Calculated properties

crystal, symmetry, method, number of electrons in occupied 2p states per O atom, VBM-referenced center of mass of the occupied O 2p partial DOS [eV]
actinium magnesium osmium oxide AcMgOsO6, P312, DFT (r2SCAN), 4.8, -3.70